crystal & symmetry & case & functional & bulk modulus [GPa] \\
\hline
Si$_4$NbC$_3$N$_2$ & R-3m, rhombohedral & - & SevenNet-0 (machine-learned potential) & 323 \\
sodium manganese arsenide (NaMnAs) & P4/nmm, tetragonal & under 4.5 GPa & PET-OMat-S (machine-learned potential) & 63 \\
Sr4CuAuSb2 & P4/mmm & - & MACE-MPA-0 (machine-learned potential) & 31 \\
iron manganese telluride (FeMn$_2$Te$_4$) & C2/m, monoclinic & - & PET-OMat-S (machine-learned potential) & 37 \\